Calculated properties

perovskite cell of 8 CaTiO3 units with 2 of its titanium atoms replaced by zirconium, one special quasirandom structure, stress-free
functional: LDA
remark: not checked against measurements
relative energy ΔE referenced to 0.75 perovskite CaTiO3 and 0.25 perovskite CaZrO3: 68.3 meV per formula unit